First-principles data

formula & symmetry & method & remark & result & experiment \\
\hline
K3WO5 & P4/nmm & r²SCAN+U & - & shear modulus 12 GPa; elastic modulus (E) 32 GPa & - \\
MgBe2(PO4)2 & P21/c & HSE06 & - & calculated band gap 7.9 eV & - \\
(110) BaAgAl3 surface & I4mm & r2SCAN & - & γ_surf 0.8 J m-2 & - \\
SiSe2 (silicon diselenide) & I4_1/acd & r2SCAN & - & density ρ 3.69 g/cm3; energy of cohesion 3.75 eV per atom & SiSe2 (Ibam): density 3.65 g/cm³; SiSe2 (phase not stated): cohesive energy 3.61 eV per atom (heats of formation) \\
CsLi3Ba3Pt3 & P4/nmm & r²SCAN+rVV10 & the magnetic order is undecided & maximum atomic magnetic moment μ_max 0.07 μB; magnetisation μ0M 0.01 T; modulus of the electron spin polarization P(EF) 9 % & - \\
Cu2MgSiTe4 & I-42m & HSE06 & - & calculated band gap 1.6 eV & - \\
NiIrGe2 & Pmc2_1 & r2SCAN & - & V/N 14 Å³ per atom & - \\
Ba23HgSb8(BO3)8 & P3m1 & r2SCAN & - & magnetization M 0.0 μB per atom & - \\
Nd2GaAlO6 & P21/c & HSE06 & - & enthalpy of formation -3.1 eV per atom & - \\
Al2GeTe2 & P3m1 & r²SCAN+rVV10 & - & V/N 29 Å³ per atom & - \\
TaW4C5 & P63/mmc & r2SCAN & - & density ρ 15.25 g/cm3; energy of cohesion 7.97 eV per atom; density of states at the Fermi energy 0.208 per eV per atom & - \\
SbO(PO4) & C2/c & evGW0 & - & calculated band gap 6.4 eV & - \\
Bi2Ge3Se6 & R3m & r²SCAN+D4 & - & Wulff shape elongation 1; equilibrium crystal shape (ECS) flatness 2.66; fractional area of the dominant set of symmetry-equivalent faces on the Wulff polyhedron 50 %; weighted surface energy γ̄ (Wulff shape) 0.26 J m-2; ΔEf (5 nm particle) -0.191 eV per atom; sphericity (Wulff construction) 0.80 & - \\
Ca5LaCu16Al7 & I4mm & BEEF-vdW & - & density ρ 5.14 g/cm3; decomposition energy ΔEd (compound minus competing phases) 27 meV atom⁻¹; density of states at the Fermi energy 0.46 per eV per atom & - \\
In4AlN5 & Cm & r2SCAN & - & mean sound velocity (Debye average) 3.56 km/s; maximum sound velocity over all directions 6.50 km/s; min. single-crystal sound speed (all directions) 2.62 km/s; polycrystalline specific acoustic impedance ρv_L 39.2 MRayl; amorphous limit of the lattice thermal conductivity at 300 K from the Cahill model 1.01 W/m-K & - \\
Ca23PbW7PoO48 & P-1 & r²SCANh & - & density ρ 5.43 g/cm3; decomposition energy ΔEd (compound minus competing phases) 29 meV atom⁻¹ & - \\